Simulation summary

1. CuIn (space group P6/mmm, no. 191), (0001) surface, 2 In termination above Cu3In: r2SCAN work function φ 4.34 eV
2. Y4PdGa12 (space group Im-3m, no. 229), (100) surface, a half layer of Ga termination above Y4Ga2: r2SCAN work function φ 3.27 eV
3. MgNi2Bi4 (space group Cmcm, no. 63), (001) surface, 2 Bi termination above MgNi2: r2SCAN+rVV10 work function φ 3.99 eV
4. HfZrCN (space group R3m, no. 160), (10-11) surface, a half layer of Zr termination above C: r2SCAN work function φ 2.22 eV
5. YPd5Al2 (space group I4/mmm, no. 139), (001) surface, YPd termination above 2 Pd: r2SCAN work function φ 3.80 eV
6. Sr6Rh5O15 (space group R32, no. 155), (21-31) surface, Sr termination above SrO, a half layer of O, O, Rh, O (out of SrO), O, RhO (out of RhO2) and SrO: r2SCAN work function φ 2.88 eV
7. CaCoNiSi2 (space group I-4m2), (001) surface, ending in Ca over Si: r2SCAN work function φ 2.61 eV
8. PbTaS2 (space group P63/mmc, no. 194), (0001) surface, S termination above Ta: r2SCAN work function φ 5.88 eV
9. ScRh3Si7 (space group R-3c, no. 167), (11-23) surface, Si termination above Sc: r2SCAN work function φ 4.44 eV
10. Zr2Ru3Sb2 (space group R3m, no. 160), (01-12) surface, a half layer of Ru termination above 2 Zr: r2SCAN work function φ 3.47 eV
11. Fe2AlO4 spinel (space group Fd-3m), (110) surface, ending in FeAlO2 over FeO2: r2SCAN work function φ 3.72 eV
12. La2IrPd3Ga4 (space group P-4m2), (001) surface, ending in Pd over 2 Ga: r2SCAN work function φ 4.20 eV
13. B2 TmZn, (111) surface, Zn termination above Tm: r2SCAN work function φ 3.81 eV
14. IrCuAl2 (space group Cmme), (001) surface, ending in 2 Cu over Al: r2SCAN work function φ 4.25 eV
15. hexagonal pentavanadium trisilicide, (10-10) surface, Si termination above V: r2SCAN work function φ 4.78 eV
16. Sc6Te2Se (space group C2/m), (001) surface, ending in Sc over Se: r2SCAN work function φ 3.24 eV